Computed values

KY2NbO6 (space group R3)
functional: r2SCAN+D3(BJ)
computed band gap: 4.15 eV